First-principles data

## monoclinic HfO2 [P21/c], Re on Hf's site, charge +2, spin 1/2, about C1 symmetry
PBEsol on HSE06 geometries results
net spin on all the Hf atoms: 0.03 electrons
net spin on all the O atoms: 0.29 electrons
net spin on all the Re atoms: 0.68 electrons

## hafnium zirconate [No. 7], Y-for-Hf substitution adjacent to a Ta-for-Hf substitution (Y_Hf–Ta_Hf), spin-1/2 center of approximate C1 symmetry in the +1 charge state, polar o-phase, Hf and Zr ordered on alternate (001) planes
DD-PBE0 on HSE06 geometries results
remark: a lower, rearranged state exists
net spin on all the Hf atoms: -0.03 electrons
net spin on all the O atoms: 1.04 electrons
net spin on all the Ta atoms: 0.00 electrons
net spin on all the Y atoms: 0.00 electrons
net spin on all the Zr atoms: -0.01 electrons